DFT results

A neutral vacant gallium site (site 2 of 3) in Ga₅InSb₆ (space group R3, No. 146) (24 atoms per supercell, pure elements as reference) was studied in PBEsol, where its defect formation energy equals 1.8 eV. Within r2SCAN+D3(BJ), neutral sulfur on the tellurium site (next to 1 S, 3 Sb and 2 Te) in InSb₃S₂Te₄ (space group P1, No. 1) (30 atoms per supercell, pure elements as reference) is found to have a defect formation energy of -0.2 eV.